ordered In0.25Al0.75P0.5As0.5 (P3m1) was studied in DFT-HSE06, where its computed width of the largest electronic gap close to E_F equals 2.304 eV and its computed occupied-unoccupied gap equals 2.304 eV.

Within DD-RSH-CAM, Sr4Zr4O11 (P1) is found to have a computed width of the largest electronic gap close to E_F of 3.513 eV and a computed occupied-unoccupied gap of 1.696 eV.

NaAg2AlF6 (R-3) was studied in DFT-HSE06, where its computed width of the largest electronic gap close to E_F equals 4.456 eV and its computed occupied-unoccupied gap equals 4.456 eV.

Within DFT-PBEsol, Ru substituting for Al in Sr2AlNbO6 (Fm-3m) (1 in 4) is found to have a computed width of the largest electronic gap close to E_F of 1.404 eV and a computed occupied-unoccupied gap of 0.000 eV.

Within DFT-HSE06, a neutral Cd-on-Zn antisite (CdZn) (site 3 of 3) in ordered Mg0.2Cd0.2Zn0.6O (Cm) (periodic cell with 30 atoms) is found to have a computed width of the largest electronic gap close to E_F of 2.256 eV and a computed occupied-unoccupied gap of 2.256 eV.

Br at the I position (BrI) in Sr2OI2 (Ibam) (on 1 of 12 sublattice sites) was studied in CAM-B3LYP, where its computed width of the largest electronic gap close to E_F equals 7.231 eV and its computed occupied-unoccupied gap equals 7.231 eV.

Within r²SCAN+D4, a neutral K vacancy in RbKAuSb (P21/m) (32-atom cell) is found to have a computed width of the largest electronic gap close to E_F of 1.139 eV and a computed occupied-unoccupied gap of 0.000 eV.

BaLa2FeS5 (I4/mcm) was studied in DFT-HSE06 (remark: doubtful), where its computed width of the largest electronic gap close to E_F equals 1.387 eV.